DFT results

crystal & space group & system & method & remark & result \\
\hline
Mo(110), with half a layer of O in threefold hollows (2×1) & - & reaction Ru(dmbd)(CO)3 → Ru(dmbd)(CO)2* + CO* (Ru(dmbd)(CO)3 = tricarbonyl(2,3-dimethylbutadiene)ruthenium), 1.12 nm² cell & r2SCAN+rVV10 & this method missed its lab check on barriers & ΔE_TS (vs. separated reactants) -2.12 eV \\
individual Ru adatom on Rh(111) in the presence of 0.25 ML of coadsorbed Cl & - & - & RPBE & not checked against measurements; the adatom is metastable, as it's lower once it enters or rearranges the surface; it may sink or react before it hops; functionals disagree on its spin; the added element's arrangement is assumed & hopping barrier along the easiest diffusion direction 0.542 eV \\
Ru(PhEt) adsorbed on Ru(10-15) & - & PhEt: ethylbenzene & r2SCAN+rVV10//rev-vdW-DF2 & the same calculation in rev-vdW-DF2 missed its lab check & formation energy w.r.t. Ru(s) + CH4(g) + H2(g) 5.56 eV \\
aqueous Si(OH)2-O in the ring Si(OH)2O(SiH2O)2 & - & initial state, bond at the dash not yet attacked & B3LYP-D4/C-PCM & - & Si–O(leaving group) distance 1.639 Å \\
the reaction Ti(HN(CH3)2)(N(CH3)2)2(NH2)(Cp)* → Ti(N(CH3)2)2(NH2)(Cp)* + HN(CH3)2* on N/Ti-terminated TiN(100) & - & - & harmonic transition-state theory on RPBE//rev-vdW-DF2 & - & log10 k_f(200 °C) in s⁻¹ 13.0; log10 k_f(300 °C) in s⁻¹ 13.1; log10 k_f(400 °C) in s⁻¹ 13.1; log10 of the reverse rate coefficient in s⁻¹ per surface site at 300 °C, for unit coverages of the reacting species -0.6 \\
4H-SiC(0001), with one H on each top Si atom, after replacing 9.2 H per nm² by F & - & reaction H(surface) + HF(g) → F(surface) + H2(g), surface area of 0.98 nm² per cell & RPBE//r2SCAN+rVV10 & r2SCAN+rVV10 missed its lab check on metals; a rebuilt layer, which a real surface needn't reach; on the hexagonally stacked one of this polytype's two terraces & average reaction energy from zero to this coverage -1.08 eV; mean energy of reaction for raising the coverage from 6.1 per nm² to this value -1.07 eV \\
gas-phase dissociative ionization e⁻ + Me2S → SMe + CH3⁺ + 2 e⁻ & - & parent molecule: dimethyl sulfide & ωB97M-V//ωB97X-D3(BJ) & not checked against measurements & thermochemical threshold E_th(0 K) 12.85 eV \\
titanium(III) phosphide (TiP) & P6_3/mmc, hexagonal & - & rev-vdW-DF2 & not checked against measurements & formation energy (from solid Ti and black phosphorus) -1.3 eV per atom \\
gas-phase reaction Ir(C5Me5)(cod) → Ir(cod) + C5Me5 & - & cod: 1,5-cyclooctadiene & ωB97M-V//PBE0-D3(BJ) & not checked against measurements & bond dissociation enthalpy, ΔH_298 485.6 kJ/mol; Gibbs free energy of reaction at 298 K and 1 bar 415 kJ/mol; Gibbs free energy of reaction at 500 K and 1 bar 368 kJ/mol; Gibbs free energy of reaction at 700 K and 1 bar 320 kJ/mol \\
clean Si(001)-2×1, calculated in a cell of four dimers & - & reaction Si2H6(g) → Si2H5* + H* (dissociative adsorption) at the two atoms of one dimer (bare Si and bare Si), 1.18 nm² cell & r2SCAN+rVV10 & not checked against measurements & binding energy before reaction (negative if bound) -0.57 eV; ΔE_rxn from the separated reactants to the product -2.55 eV \\
borosilicate glass with an atomic ratio B:Si = 4:15 (modeled as Si30B8O72) & - & reaction Si-O + HF → Si-F + H-O of one molecule with one Si-O bond, mean of representative bonds, n = 3 & PBE0-D3(BJ) on r2SCAN+rVV10 geometries & barely checked against measurements; the glass is a bond-switching model; probably about 0.2 eV too low, to judge by coupled cluster on molecules & transition-state energy relative to the gas-phase molecule and pristine glass 1.11 eV; ΔE‡ relative to the molecule's lowest minimum beside the bond 1.45 eV \\
defect-free O site near the all-amorphous interface of HfO2 on In3GaZn2O8 & - & 3.4 Å into the amorphous HfO2 from interface 1, total charge +1, reaction: among the atoms of O-H, a step that breaks O-H and forms Zn-O and O-H & hybrid DFT (HSE06) & one path at one site in one model; not checked against measurements & energy difference between final and initial states, E_f − E_i -0.01 eV \\
a-LaAlO3 & - & reaction La-O + H2O → La-OH + H-O of one molecule with one La-O bond, one 2.22 Å bond screened for low saddle-point and product energies, nearest neighbours 6 O for the attacked La and 3 La for the leaving O, whose remaining bonds lie 118° and 127° from this one & PBE0-D3(BJ) on r2SCAN+rVV10 geometries & the same calculation in r2SCAN+rVV10 missed its lab check on reaction energies; a learned potential made the glass; other bonds change too; the search is unsure in glasses with a metal; the molecule falls apart with no barrier; the attacked bond doesn't fully break & reaction energy ΔE referenced to the isolated molecule and the bare glass, negative if favorable -1.89 eV \\
perovskite BaTiO3 with 6 Ca for Ba in 8 formula units & - & one quasi-random cell, stress-free, space group P42mc, pseudocubic axes a ≤ b ≤ c & DFT (LDA) & the same calculation in r2SCAN+rVV10 missed its lab check; the perovskite cell's tilts and polarity may come from its cation order; the cell is polar, so this may be a frozen ferroelectric's response & soft-mode wavenumber along a 86 cm⁻¹; soft-mode frequency ω_s in the b direction 86 cm⁻¹; ω_soft (E ∥ c) 102 cm⁻¹; fractional soft-mode contribution to ε_ion along a 0.59; soft-mode fraction of the ionic dielectric constant along b 0.59; proportion of the ionic dielectric response along c arising from the soft phonon 0.29 \\
titanium disilicide (TiSi2) & Cmcm, orthorhombic & Ti-rich by 0.2 at.% & r2SCAN + dilute-defect thermodynamics & this method missed its lab check on diffusion in compounds; a lower path may exist & effective activation energy of Ti vacancy diffusion along the c axis at 300 °C (formation + migration) 6.87 eV; effective activation energy for divacancy-mediated diffusion along the c axis at 300 °C (formation + migration) 5.06 eV; Q_eff (Ti interstitial, ∥ c, 300 °C), formation plus migration 5.54 eV \\
the reactant complex of the gas-phase protolysis IrCp(CO)2 + HCOOH → Ir(HCOO)(CO)2 + CpH & - & singlet & ωB97X-D3(BJ) & - & Ir–C separation for the bond that undergoes scission in the reaction 2.24 Å; Ir-C Mayer bond order (bond broken by the reaction) 1.83; H–O separation for the bond that undergoes scission in the reaction 0.99 Å; H-O Mayer bond order (bond broken by the reaction) 0.87; d(Ir–O) for the bond formed by the reaction 3.46 Å; Ir–O Mayer BO (bond made in the reaction) 0.00 \\
clean InAs(001)(2×4)-β2 & - & reaction 2 As (top layer) → As2(g) + a dimer vacancy (desorption of a group V dimer) at the two atoms of one dimer (bare As and bare As), upper dimer, 2.96 nm² supercell & RPBE//r2SCAN+rVV10 & not checked against measurements; for the first to leave a perfect terrace & ΔE to the non-interacting products (reaction energy) 1.95 eV \\
amorphous InGaZnO4 & - & Ga atom (bonded to 4 O; to 5 O without the defect; 2.93 Å from the defect) at an O vacancy (charge +2; the missing O was bonded to 1 Ga and 3 Zn; nearest metals Zn at 2.1 Å, Zn at 2.6 Å, Zn at 2.7 Å, Ga at 2.9 Å and In at 3.5 Å) & DFT (r2SCAN) & such values missed their lab check; a learned potential made the glass & ⁷¹Ga quadrupole coupling constant (C_Q) -25.4 MHz; η (EFG) 0.30 \\
amorphous SiO2 with 4.1 OH/nm² & - & reaction O-H* + MoOCl4 → O-MoOCl3* + HCl at a full inhibitor layer of ethanol (bound by EtOH + OH* → C2H5O* + H2O; 3.4 per nm²), A = 1.45 nm² per cell & HSE06-D3(BJ)//r2SCAN+rVV10 & not checked against measurements; one patch of a glass that a learned potential made; the slab has a lower form & ΔE_TS (vs. separated reactants) 1.27 eV; activation energy E_a referenced to the adsorbed state 2.06 eV; change in transition-state energy due to the inhibitor (inhibited − uninhibited, most favorable site on each) 1.68 eV; reaction energy before product desorption, relative to the separated reactants 0.67 eV; reaction energy from the separated reactants to the separated products 0.23 eV \\
free-standing GeO2(001) thin film (rutile, P42/mnm, 16 cation layers) & - & pristine surface & r2SCAN+rVV10 & this method missed its lab check & relative change in interlayer spacing from the bulk value for cation layers 1 and 2 (layer 1 at the surface, mean of the two faces) -26.4 %; relative change in interlayer spacing from the bulk value for cation layers 2 and 3 (layer 1 at the surface, mean of the two faces) 17.1 %; relative change in interlayer spacing from the bulk value for cation layers 3 and 4 (layer 1 at the surface, mean of the two faces) -8.2 %; relative change in interlayer spacing from the bulk value for cation layers 4 and 5 (layer 1 at the surface, mean of the two faces) 4.9 %; relative change in interlayer spacing from the bulk value for cation layers 5 and 6 (layer 1 at the surface, mean of the two faces) -2.6 %; relative change in interlayer spacing from the bulk value for cation layers 6 and 7 (layer 1 at the surface, mean of the two faces) 1.6 % \\
amorphous oxide of In and Ga in the atomic ratio 1:1 & - & O atom (bonded to 2 In and 1 Ga; 2.86 Å from the defect) at an O vacancy holding two H (charge 0; as two H on metals; the missing O was bonded to 1 In and 2 Ga; nearest metals Ga at 1.9 Å, Ga at 2.0 Å, In at 2.2 Å, In at 3.2 Å and Ga at 3.2 Å) & HSE06 on r2SCAN geometries & such values missed their lab check; a learned potential made the glass & ¹⁷O quadrupole coupling C_Q (eQV_zz/h) 5.40 MHz \\
cobalt disilicide (CoSi2) & Fm-3m, cubic & cleavage along the (100) plane, C1 fluorite lattice, split at a 1.33 Å interlayer gap into cobalt-terminated and silicon-terminated halves & DFT (r2SCAN) & r2SCAN probably overstates the clean faces' magnetism & max. atomic magnetic moment (rigid opening displacement δ = 1.9 Å) 0.52 μB; max. atomic magnetic moment (rigid opening displacement δ = 2.6 Å) 0.87 μB; max. atomic magnetic moment (rigid opening displacement δ = 3.6 Å) 0.97 μB; largest site magnetic moment with the two halves moved rigidly far apart 0.98 μB \\
reaction Ta(CH3)3Cl2(g) + 5 Al(CH3)3(g) → Al3Ta(s) + 3/2 Al(CH3)2Cl(g) + 1/2 AlCl(g) + 15 CH3(g) & - & - & CCSD(T) with measured sublimation enthalpies and rev-vdW-DF2's formation energy of the solid & - & enthalpy change of the reaction at 298 K 23.26 eV \\
LaRhSn & P-62m & r2SCAN structure & hybrid DFT (HSE06) & - & average Fermi velocity 3.76 ×10⁵ m/s \\
amorphous In-Ga-Zn oxide (In:Ga:Zn = 1:3:2) & - & Ga atom (bonded to 4 O at 1.82 to 1.86 Å), defect-free, quenched sample 5 & r2SCAN with semicore states & such values missed their lab check; a learned potential made the glass & ⁷¹Ga quadrupole coupling constant (C_Q) 17.5 MHz \\
the reaction Al(CH3)2* + RhF6* → Al(CH3)2F* + RhF5* on Al/Rh-terminated RhAl(110) & - & - & optB88-vdW//rev-vdW-DF2 & this method puts whole depositions too far uphill & reaction energy with each species adsorbed separately -4.32 eV \\
reaction Ni(CH3C(O)CHC(CH2)O)(acac)* → Ni(acac)* + CH3C(O)CHC(CH2)O* on Si-terminated NiSi2(111) & - & acac: acetylacetonate & r2SCAN+rVV10//rev-vdW-DF2 & the same calculation in rev-vdW-DF2 missed its lab check; the barrier may be too low, as DFT didn't follow the whole path; the barrier may be far too high, as the path may not begin at the reactant's lowest pose & activation energy from the adsorbed reactant 0.63 eV \\
gaseous InMe2(OMe) & - & name: methoxodimethylindium & ωB97M-V without VV10//ωB97X-D3(BJ) & not checked against measurements & mean electronic polarisability at zero frequency 12.0 Å^3 \\
amorphous multicomponent oxide with In, Ga and Zn cations in a mole ratio of 2:2:1 & - & metal with a share of the trapped electrons at interstitial H (charge -1; with two electrons trapped on metals) & DFT (r2SCAN) & such values missed their lab check, which had only other elements; a learned potential made the glass; some sites may ionize in a larger cell; some sites aren't minima in HSE06; some sites include a lasting rearrangement of the glass; most sites are probably less stable than at charge +1 & site-averaged magnitude of C_Q for ¹¹⁵In (39 sites with In in that position) 260 MHz; min abs(C_Q) for ¹¹⁵In over 39 sites where that atom is In 114 MHz; max abs(C_Q) for ¹¹⁵In over 39 sites where that atom is In 468 MHz; 1σ dispersion in the magnitude of C_Q (e²qQ/h) for ¹¹⁵In over 39 indium sites 81 MHz; ¹¹⁵In C_Q magnitude (mean of the 10 sites with 3 O neighbors) 306 MHz; ¹¹⁵In C_Q magnitude (mean of the 18 sites with 4 O neighbors) 260 MHz \\
hcp Ru(0001) / 2 atomic planes of bcc Ta(110) / hcp Ru(0001) junction & - & written from the bottom layer up, lattice-matched with 11:9:11 surface cells, strains up to 0.1%, close-packed rows misoriented by 5° at the lower interface and 5° at the upper & DFT (PBEsol) & the same calculation in r2SCAN missed its lab check; an idealized interface & Ta/upper Ru interface work of adhesion 5.58 J m-2 \\
the reaction Al(acac)Cl2* → AlCl2* + acac* on Al-terminated θ-CuAl2(001) & - & acac: acetylacetonate & harmonic transition-state theory on r2SCAN+rVV10//rev-vdW-DF2 & the same calculation in rev-vdW-DF2 missed its lab check on barriers; an adsorbate has partly split; DFT didn't follow the whole path & log10 k_f(200 °C) in s⁻¹ 2.9; log10 k_f(300 °C) in s⁻¹ 4.8; log10 k_f(400 °C) in s⁻¹ 6.1 \\
hydrogenated amorphous silicon nitride (SiN:H) with 20% H (modelled as Si44N62H26) & - & reaction Si-H + H2 → Si-H + H2 of one molecule with one Si-H bond, at one 1.48 Å bond picked for a low transition state, with the attacked Si bonded to 1 H and 3 N, and the leaving H to 1 Si & r2SCAN+rVV10 & the glass is a bond-switching model & ΔE_ZPE (free gas + empty glass → pre-reactive complex) 0.04 eV \\